{"formula": "a-InGaZnO4 at a low density of 4.75 g/cm³", "case": "O atom (bonded to 3 In; 3.88 Å from the defect) at an O vacancy holding two H (charge 0; as two H on metals; the missing O was bonded to 2 In and 1 Ga; nearest metals Ga at 1.9 Å, In at 2.3 Å, In at 2.3 Å, In at 3.5 Å and Zn at 4.0 Å)", "xc": "DFT (r2SCAN)", "remark": "such values missed their lab check; a learned potential made the glass", "¹⁷O QCC (C_Q) [MHz]": 4.16, "EFG tensor asymmetry": 0.43}